Calculated properties

Within DFT-LDA, La4Se3SAt4 (Cm, no. 8) (remark: doubtful: it includes the strain energy of another functional's geometry) is found to have an energy of mixing ΔE_mix (reference states: LaSAt and LaSeAt, both in space group R-3m) of 4.840 meV per atom.